Calculated properties

harmonic transition-state theory on r2SCAN+rVV10//rev-vdW-DF2 run on the reaction CH3OH* + F* → CH3O* + HF* on Ir(100) (remark: the same calculation in rev-vdW-DF2 missed its lab check on barriers) finished: log10 of the backward rate constant in site⁻¹ s⁻¹ at 300 °C and unit coverages = 11.6
harmonic transition-state theory on RPBE//rev-vdW-DF2 run on MoOCl3_ads → MoCl3_ads + O_ads on silicon-terminated Mo5Si3(110) (remark: the barrier may be far too high, as the path may not begin at the reactant's lowest pose) finished: log10 of the backward rate constant in site⁻¹ s⁻¹ at 300 °C and unit coverages = -3.2, common logarithm of the reaction probability per molecule striking the surface from the gas at 300 °C = -0.1
harmonic transition-state theory on r2SCAN+rVV10//rev-vdW-DF2 run on the reaction TaI2* → TaI* + I* on Al-terminated Al3Ta(110) precovered with 17.2 Al per nm², 1.4 nm² cell (remark: the same calculation in rev-vdW-DF2 missed its lab check on clean surfaces' barriers; the surface itself rearranges; an adsorbed state may be short-lived; the products may have a lower form, or attract) finished: log10 of the backward rate constant in site⁻¹ s⁻¹ at 300 °C and unit coverages = 13.1
harmonic transition-state theory on RPBE//rev-vdW-DF2 run on the reaction Al(CH3)3I* → Al(CH3)3* + I* on Al-terminated D023-ZrAl3(110) (remark: only an estimate, as no saddle converged) finished: log10 of the backward rate constant in site⁻¹ s⁻¹ at 300 °C and unit coverages = 10.0
harmonic transition-state theory on RPBE//rev-vdW-DF2 run on the reaction Rh(cyclo[CH2CHCHCHCHCH])(EtCp)* → Rh(EtCp)* + cyclo[CH2CHCHCHCHCH]* on Rh(100) (remark: the barrier may be far too high, as the path may not begin at the reactant's lowest pose) finished: log10 of the backward rate constant in site⁻¹ s⁻¹ at 300 °C and unit coverages = -0.4
harmonic transition-state theory on r2SCAN+rVV10//rev-vdW-DF2 run on Langmuir–Hinshelwood step Co(tmeda)Cl2* + SiCl3* → Co(tmeda)Cl* + SiCl4* on Co/Si-terminated CoSi2(110), tmeda: tetramethylethylenediamine (remark: the same calculation in rev-vdW-DF2 missed its lab check on barriers; only an estimate, as no saddle converged; further bonds break past the saddle) finished: log10 of the backward rate constant in site⁻¹ s⁻¹ at 300 °C and unit coverages = 13.1
harmonic transition-state theory on r2SCAN+rVV10//rev-vdW-DF2 run on H2O2* → 2 OH* on CH2CHCHCH2-precovered Mo(110) (1.8 CH2CHCHCH2/nm²), surface cell area 1.12 nm² (remark: the same calculation in rev-vdW-DF2 missed its lab check on clean surfaces' barriers; the layer has a lower arrangement that the search missed; a lower path, on which other bonds change too, may exist; no saddle, as the path falls straight to the products; may be too fast, as any rise to the separated fragments isn't counted; a reactant or product has no intact minimum) finished: log10 of the backward rate constant in site⁻¹ s⁻¹ at 300 °C and unit coverages = -35.6
harmonic transition-state theory on optB88-vdW//rev-vdW-DF2 run on the reaction AlH2(N(CH3)3)* → AlH2* + N(CH3)3* on Pt(111) (remark: the same calculation in rev-vdW-DF2 missed its lab check on barriers; a bond is so stretched that an adsorbate may be little more than its pieces; the path may rise further; only an estimate, as no saddle converged; further bonds break past the saddle) finished: log10 of the backward rate constant in site⁻¹ s⁻¹ at 300 °C and unit coverages = -13.4
harmonic transition-state theory on optB88-vdW//rev-vdW-DF2 run on reaction SiH3CH3* → CH3* + SiH3* on Co/Si-terminated CoSi(100) precovered with 1.9 (Cp) per nm², surface cell area 1.56 nm² (remark: the same calculation in rev-vdW-DF2 missed its lab check on clean surfaces' barriers) finished: log10 of the backward rate constant in site⁻¹ s⁻¹ at 300 °C and unit coverages = 3.7, log10 of the reactive sticking probability at 300 °C, assuming no blocking by the layer = -3.5
harmonic transition-state theory on optB88-vdW//rev-vdW-DF2 run on splitting of adsorbed CH2 into adsorbed CH and one hydrogen adatom on Si-terminated TaSi2(10-12) with silicon predeposited at an areal density of 15.7 atoms/nm², surface cell area 1.53 nm² (remark: the same calculation in rev-vdW-DF2 missed its lab check on clean surfaces' barriers; the surface itself rearranges; the layer rearranges into a higher form than its reference, and a lower one may exist; an adsorbed state may be short-lived; the layer has a lower arrangement that the search missed; the barrier may be too high, as the path starts above the reactants' lowest state; the layer is metastable; only an estimate, as no saddle converged) finished: log10 of the backward rate constant in site⁻¹ s⁻¹ at 300 °C and unit coverages = -1.2
harmonic transition-state theory on RPBE//rev-vdW-DF2 run on the reaction Ru(cyclo[CH2CHCHCHCHCH])(cymene)* → Ru(cymene)* + cyclo[CH2CHCHCHCHCH]* on Ru(10-11), cymene: p-cymene (remark: only an estimate, as no saddle converged) finished: log10 of the backward rate constant in site⁻¹ s⁻¹ at 300 °C and unit coverages = -0.4
harmonic transition-state theory on r2SCAN+rVV10//rev-vdW-DF2 run on reaction AlH2(acac)* → AlH(acac)* + H* on Al-terminated NiAl(100), acac: acetylacetonate (remark: the same calculation in rev-vdW-DF2 missed its lab check on barriers) finished: log10 of the backward rate constant in site⁻¹ s⁻¹ at 300 °C and unit coverages = 10.3, common logarithm of the reaction probability per molecule striking the surface from the gas at 300 °C = 0.0
harmonic transition-state theory on r2SCAN+rVV10//rev-vdW-DF2 run on reaction NiCp(NO)* → Ni(NO)* + (Cp)* on Al-terminated Ni2Al3(10-11) (remark: the same calculation in rev-vdW-DF2 missed its lab check on barriers; a ligand is bound by another atom than usual; it probably has a faster way to split; no saddle, and the path may rise further) finished: log10 of the backward rate constant in site⁻¹ s⁻¹ at 300 °C and unit coverages = 6.2
harmonic transition-state theory on RPBE//rev-vdW-DF2 run on fragmentation of surface-bound Mo(C6H6)2(NH3) into surface-bound Mo(C6H6)2 and NH3 on the (001) face of beta-Mo2N terminated by molybdenum and nitrogen (remark: an adsorbed state has a lower form, perhaps behind a barrier; the program warned about an electronic state; a lower minimum than the products' lies just after the saddle; no saddle, as the path falls straight to the products) finished: log10 of the backward rate constant in site⁻¹ s⁻¹ at 300 °C and unit coverages = 13.1
harmonic transition-state theory on optB88-vdW//rev-vdW-DF2 run on adsorbed Si2H6 reacting with adsorbed I to give adsorbed SiH3SiH2 plus adsorbed HI on the Si-terminated (110) surface of Mo3Si precovered with 5.9 I per nm², surface cell area 1.35 nm² (remark: the same calculation in rev-vdW-DF2 missed its lab check on clean surfaces' barriers; the barrier may be too high, as the path starts above the reactants' lowest state; the layer rearranges into a higher form than its reference, and a lower one may exist) finished: log10 of the backward rate constant in site⁻¹ s⁻¹ at 300 °C and unit coverages = 1.5
harmonic transition-state theory on optB88-vdW//rev-vdW-DF2 run on reaction CoCp2* → Co(cyclo[CCHCHCHCH])(Cp)* + H* on Co(0001) (remark: the same calculation in rev-vdW-DF2 missed its lab check on barriers; an adsorbate's ring lies on the surface, and has nearly left its metal; it probably has a faster way to split) finished: log10 of the backward rate constant in site⁻¹ s⁻¹ at 300 °C and unit coverages = -3.1